Simulation summary

We ran TASK on r²SCAN geometries on 4H-SiC (P63mc) with Mg on 2.78% of the C sites (1.3×10²¹ cm⁻³) (periodic array of neutral dopants, site beside 4 Si (quasi-cubic), at the undoped r2SCAN lattice, site symmetry 1, no spin-orbit coupling) (remark: not checked against measurements; another form is close in energy, and other methods may prefer it) and found that its theoretical mean energy of the third-lowest impurity band in the gap (above the valence band edge) is 3.15 eV, its theoretical bottom of the third-lowest impurity band in the gap (above the valence band edge) is 2.88 eV, its theoretical top of the third-lowest impurity band in the gap (above the valence band edge) is 3.44 eV, its filling of the third-lowest impurity band in the gap is 0.0 %, its share on Mg of the third-lowest impurity band in the gap is 5.0 % and its share on Mg's neighbors of the third-lowest impurity band in the gap is 40 %.